Computed values

Compound & Space group & Case & Theory & CBM effective mass [m_e] \\
\hline
Ga2SeS & P63mc & +0.75% biaxial strain in the (0001) plane & PBE+D3(BJ) & 0.15 \\